Computed values

crystal	space group	system	method	remark	result
amorphous In-Ga-Zn-O (In:Ga:Zn = 2:3:1)	-	O atom (bonded to 1 In and 2 Ga; 3.16 Å from the defect) at an O vacancy (charge 0; the missing O was bonded to 2 In, 1 Ga and 1 Zn; nearest metals Ga at 1.6 Å, In at 1.7 Å, Zn at 2.1 Å, In at 2.5 Å and In at 3.5 Å)	r2SCAN	such values missed their lab check; a learned potential made the glass	nuclear quadrupole coupling constant C_Q of ¹⁷O 4.75 MHz; EFG tensor asymmetry 0.58
amorphous In-Ga-Zn-O (In:Ga:Zn = 1:1:2)	-	O atom (bonded to 1 In and 2 Ga; 2.79 Å from the defect) at interstitial H (charge +1; as a hydroxyl; nearest metals Zn at 2.3 Å, Ga at 2.4 Å, Ga at 2.7 Å, Zn at 2.9 Å and Zn at 3.1 Å)	HSE06 on r²SCAN geometries	such values missed their lab check; a learned potential made the glass; includes a lasting rearrangement of the glass	nuclear quadrupole coupling constant C_Q of ¹⁷O 5.61 MHz
the sublimation Al2(NHtBu)2(NMe2)4(s) → Al2(NHtBu)2(NMe2)4(g)	-	molecular crystal, space group P21/c, 2 formula units per primitive cell	r²SCAN-D4//rev-vdW-DF2	the same calculation in rev-vdW-DF2 missed its lab check on differences between like compounds	sublimation energy excluding zero-point and thermal contributions 120.4 kJ mol⁻¹; sublimation enthalpy at 298 K from the static energy with a −2RT correction 115.5 kJ mol⁻¹; D4 London dispersion contribution to the sublimation energy (no vibrations) 82.9 kJ mol⁻¹
4H-silicon carbide	P6$_3$mc	vacancy–Mg defect pair ($\mathrm{V_{Si}}$–$\mathrm{Mg_{Si}}$), 4H polytype, charge +1, spin 3/2, on the quasi-cubic site of Si and the quasi-cubic site of Si, about C1 symmetry, nucleus: Mg with 4 C at 2.10 to 2.49 Å, part of the defect, 3.6 Å from the atom with the most spin	PBEsol on HSE06 geometries	a state with opposed spins is lower; the ground state is unsure; the isotropic part lacks core polarization	isotropic HFCC of magnesium-25 1.47 MHz; anisotropic ²⁵Mg hyperfine coupling constant b (A∥ = a + 2b) -0.80 MHz
amorphous InGaZnO4	-	O atom (bonded to 3 In and 1 Ga at 2.04 to 2.38 Å), defect-free, quenched sample 5	r²SCAN with semicore states	such values missed their lab check; a learned potential made the glass	nuclear quadrupole coupling constant C_Q of ¹⁷O -1.17 MHz
molybdenum mononitride	Pnma	hydrogen trapped by the nitrogen vacancy, H next to 6 Mo	r2SCAN	-	Bader charge on H -0.48 e; volume of the H atom's Bader basin 4.6 Å^3
C-type scandium(III) oxide	-	F in an interstitial position ($\mathrm{F_{i}}$), in the lowest form on its migration path	r2SCAN	not checked against measurements	minimum eigenvalue of the elastic dipole tensor P(q = -1), electron chemical potential at the VBM (positive for a defect that expands the host) 4.9 eV; P$_2$ (principal elastic dipole components ordered P$_1$ ≤ P$_2$ ≤ P$_3$, positive = expansive), q = -1, E$_F$ = E$_{VBM}$ 8.8 eV; most positive principal value of the elastic dipole tensor for charge state -1, Fermi level pinned at the VBM (positive for an expansive defect) 8.8 eV
α-quartz silicon dioxide	P3$_2$21	C–As defect pair ($\mathrm{C_{Si}}$–$\mathrm{As_{Si}}$), charge 0, spin 1/2, about C1 symmetry, nucleus: O with 1 Si at 1.62 Å and 1 As at 1.73 Å, 1.73 Å from the atom with the most spin, the higher in isotropic coupling's size of 2 such	PBEsol on HSE06 geometries	this charge is never the stable one	Fermi contact hyperfine coupling a$_{iso}$ of ¹⁷O -24.8 MHz; uniaxial hyperfine constant b of the oxygen-17 nucleus (A∥ = a + 2b) -8.91 MHz; electric quadrupole interaction constant eQV_zz/h of O-17 -7.53 MHz; Voronoi atomic spin population ρ 0.051 electrons
hydroxylated monoclinic ZrO2(-111), with 4.5 bridging OH per nm²	-	reaction O-H* + Ti(NMe2)4 → O-Ti(NMe2)3* + HNMe2 (first ligand exchange), 1.33 nm² cell	rev-vdW-DF2//r²SCAN+rVV10	r2SCAN+rVV10 missed its lab check on barriers	activation barrier from the adsorbed state 0.16 eV; ΔE‡ measured from the infinitely separated reactants -1.10 eV; backward barrier from the adsorbed products 0.25 eV; energetic span δE, max(E$_j$ − E$_i$) with state j after state i, desorption included 0.16 eV
bare Ru(0001) surface	-	tricarbonyl(trimethylenemethane)ruthenium adsorbed on a full inhibitor layer of trimethylamine (bound by NMe3 → C3H8N* + ½ H2; 3.2 per nm²), less one molecule per cell,, 1.57 nm² cell, gas at 10 Pa	transition-state theory on r²SCAN+rVV10	not checked against measurements; it binds more strongly between the inhibitors; with estimated vibrations	common logarithm of the fraction of sites occupied by the intact molecule at equilibrium at 250 °C, disregarding reactions -6.6
hexafluoroacetylacetone (enol) adsorbed on fluorinated monoclinic HfO2(001), with 7.6 bridging F per nm²	-	coverage 0.95 per nm², intact	ωB97M-V//r²SCAN+rVV10	not checked against measurements; one of several forms of this termination; the surface is metastable, as it has a lower form; at best metastable, as a reacted form is lower in r2SCAN+rVV10	ΔE$_{ads}$ (negative means binding) -1.58 eV
Cl/Si$_{0.5}$Ge$_{0.5}$(100)-(2×1) (one Cl per dimer atom) + 6.5 O(ads) per nm²	-	removal of one surface atom as SiO(g), 1.23 nm² cell	HSE06//r²SCAN+rVV10	not checked against measurements; a rebuilt layer, which a real surface needn't reach; an upper bound; one random arrangement of the alloy	removal energy of the most easily removed site found, with surface species providing any ligands 3.70 eV
titanium monocarbide	Fm$\bar{3}$m	vacancy-mediated migration of Si, on C's site, paired with a vacancy of C	optB86b-vdW on r²SCAN geometries	not checked against measurements	vacancy–solute binding energy, positive for attraction 0.10 eV
gaseous GaF2I	-	name: difluoroiodogallium	ωB97X-D3(BJ)	-	gallium–fluorine distance (centre to ligand) 1.738 angstrom; d(Ga–I) 2.412 angstrom; F–Ga–F angle 115 degrees; F–Ga–I valence angle 123 degrees
reaction Co(iPr-dad)2(g) + 2 SiH2Cl2(g) → CoSi2(s) + 2 CH3CN(g) + 5 C2H2(g) + 2 HCN(g) + 7 H2(g) + 4 HCl(g)	-	iPr-dad: 1,4-diisopropyl-1,4-diazabutadiene	ωB97M(2) with measured sublimation enthalpies and rev-vdW-DF2's formation energy of the solid	the same calculation in ωB97M-V missed its lab check	Δ$_r$H(298 K) 18.18 eV
Si dangling bond with two Si and one O back bonds near the Si(001)/HfO$_2$ interface	-	0.6 Å into the Si from interface 2, the lower (001) face of Si against HfO2	TASK	one site in one model; shallow levels aren't counted	most stable defect charge state with the Fermi energy at the top of the silicon valence band 0.00 e; thermodynamically stable charge state for E$_F$ at the Si CBM -1 e
defect complex V_O + 2 H near the heterointerface of an amorphous HfO$_2$ film on amorphous InGa$_3$Zn$_2$O$_8$	-	6.3 Å into the amorphous InGa3Zn2O8 from interface 1	HSE06	one site in one model; a nearby site is lower; a lower state of another sort isn't counted; a lower structure may be missing; the passivant doesn't stay bonded at the defect; not checked against measurements	E$_b$ relative to 2 free H atoms (positive if bound), at fixed charge q = +2 6.52 eV
perovskite BaTiO3 with 2 Sn for Ti in 8 formula units	-	one quasi-random cell, stress-free, space group Cm	r²SCAN+rVV10	not checked against measurements	mean bond distance around Ba 2.853 angstrom; d$_{min}$ of Ba bonds 2.773 angstrom; effective co-ordination number of barium 11.9; max. Ba displacement from ideal site 0.10 angstrom; mean bond distance around Sn 2.059 angstrom; d$_{min}$ of Sn bonds 2.033 angstrom
amorphous In-Ga-Zn-O (In:Ga:Zn = 1:3:6)	-	Ga atom (neighbours O at 1.79, 1.86, 1.88 and 1.88 Å; nearest metal Zn at 2.83 Å; 2.54 Å from the defect) at interstitial H (charge 0; as H on metal; nearest metals Ga at 1.8 Å, Ga at 2.5 Å, Zn at 2.7 Å, Zn at 3.1 Å and Zn at 3.3 Å)	LAK on r²SCAN geometries	a learned potential made the glass; this form is never the stable one in HSE06	l = 0 component of the spin population in the atom's PAW augmentation sphere -0.002 electrons; p-electron spin moment of the atom within its PAW sphere -0.004 electrons; d-orbital spin population in the atom's PAW sphere 0.001 electrons
amorphous In2O3	-	In atom (bonded to 5 O and 1 H; to 6 O without the defect; 2.18 Å from the defect) at interstitial H (charge -1; as H on metal; nearest metals In at 1.8 Å, In at 2.0 Å, In at 2.2 Å, In at 3.0 Å and In at 3.4 Å)	r2SCAN	such values missed their lab check, which had only other elements; a learned potential made the glass; usually not the lowest form at this charge; includes a lasting rearrangement of the glass	¹¹⁵In quadrupole coupling C_Q (eQV_zz/h) 226 MHz; EFG tensor asymmetry 0.61
CH$_3$CH(CH$_3$)NCHCHN(ads) → CH$_3$CH(CH$_3$)NCHCH(ads) + N(ads) on NiSi(111) with mixed Ni/Si termination	-	-	harmonic transition-state theory on RPBE//rev-vdW-DF2	-	lg(k$_{fwd}$/s⁻¹) at 200 °C 1.3; lg(k$_{fwd}$/s⁻¹) at 300 °C 3.4; lg(k$_{fwd}$/s⁻¹) at 400 °C 4.8; log10 k$_b$ (s⁻¹ per site, unit coverages) at 300 °C -2.2
gaseous benzene (C6H6)	-	C atom (bonded to H and 2 C; one of 6 alike), isolated molecule	r²SCAN on r²SCAN+rVV10 geometries	-	ground-state Bader charge of C 0.04 e; final-state partial charge on C from Bader analysis, including the charge of the core hole -1.23 e
hydrogenated amorphous silicon carbonitride (SiCN:H) with 39% H (modelled as Si36N22C28H54)	-	reaction Si-H + H2O → Si-OH + H2 of one molecule with one Si-H bond, lowest found in a search over such bonds	r²SCAN+rVV10	this method missed its lab check on reaction energies; the glass is a bond-switching model	net reaction energy (zero at infinitely separated molecule and glass, byproduct evolved as free gas, exothermic negative) -1.28 eV
Er-substituted Pbca Hf$_{0.5}$Zr$_{0.5}$O$_2$ (antipolar orthorhombic), Er/(all cations) = 6.25%, compensating O vacancy site fraction = 1.56%	-	stress-free, one quasi-random Hf15Zr15Er2O63 cell	HSE06 on r²SCAN+rVV10 geometries	not checked against measurements	total energy difference with respect to the polar Pca2_1 polymorph -6.7 meV per formula unit
BF$_3$ on hydroxylated wz-ZnO(10$\bar{1}$0) (3.0 terminal OH, 3.0 bridging OH, 3.0 H$_2$O per nm²)	-	coverage 0.75 per nm², intact	r²SCAN+rVV10	not checked against measurements	ΔE$_{ads}$ (negative means binding) -1.59 eV
gaseous RuCl2(NH2)	-	name: amidodichlororuthenium	ωB97M-V//ωB97X-D3(BJ)	-	GS spin multiplicity 2
the gas-phase dissociative ionization e⁻ + TaCl4(NH2) → TaCl4⁺ + NH2 + 2 e⁻	-	-	PBE0-D3(BJ)//ωB97X-D3(BJ)	not checked against measurements	0 K thermochemical threshold energy 10.71 eV
(32$\bar{5}$1) twin interface in TaN (WC type)	-	-	r2SCAN	not checked against measurements	grain boundary energy per unit area 2.971 J/m2; interfacial excess volume per unit area 0.42 angstrom
low-k organosilicate glass (SiCOH) with a 1:3 CH3:Si ratio (Si$_{30}$C$_{10}$O$_{55}$H$_{30}$ supercell)	-	reaction Si-O + HF → Si-F + H-O of one molecule with one Si-O bond, at one 1.63 Å bond picked for a low product, with the attacked Si bonded to 3 O and 1 C, and the leaving O to 2 Si at an angle of 151° to the bond	transition-state theory on r²SCAN+rVV10	not checked against measurements; the glass is a bond-switching model; no tunnelling or back reaction	log10 of the pre-exponential factor in s⁻¹ at 25 °C, including the zero-point contribution 13.8; log10 of the reaction rate constant k in s⁻¹ at 400 °C, starting from the molecular precursor state beside the bond 7.0; common logarithm of the rate per bond in s⁻¹ at sorption equilibrium with 1 bar of gas at 400 °C 0.3; log10 of the pre-exponential factor in s⁻¹ at 400 °C, including the zero-point contribution 13.1; log10 of the reaction rate constant k in s⁻¹ at 900 °C, starting from the molecular precursor state beside the bond 9.3; common logarithm of the rate per bond in s⁻¹ at sorption equilibrium with 1 bar of gas at 900 °C 2.5
ordered InAs$_{0.25}$P$_{0.75}$	P$\bar{4}$3m	Sn substitutional on P ($\mathrm{Sn_{P}}$), an ordered alloy	HSE06	not checked against measurements	zero-phonon line (ZPL) for electron capture at q = 0 0.67 eV
Rh2Si	Pnma	(111) surface, outer planes as cut: Si/Rh/Rh/Rh at depths of 0.0/0.6/0.8/1.0 Å, axes: 5.5 × 3.9 × 7.4 Å	r²SCAN+rVV10//rev-vdW-DF2	not checked against measurements	E$_{surf}$ (at mid-range chemical potentials) 2.95 J/m2
amorphous In-Zn oxide (In:Zn = 1:5)	-	Zn atom (bonded to 4 O at 1.94 to 2.04 Å), defect-free, quenched sample 2	LAK on r²SCAN geometries	such values missed their lab check; a learned potential made the glass	C_Q (e²qQ/h) of ⁶⁷Zn -17.5 MHz